DFT results

With PBEsol, we obtain for Cu3PSe4 (Pmn21) a heat of formation of -0.14 eV per atom.
Calculations on Nb3WSi2C6 (P3m1, No. 156) with MACE-MPA-0 (machine-learned potential) yield a G_VRH of 41.92 GPa, a Young's modulus (Voigt–Reuss–Hill average) of 116.2 GPa, a C11 of 244.0 GPa, a C12 of 118.9 GPa, a C13 of 131.8 GPa and a C33 of 283.1 GPa.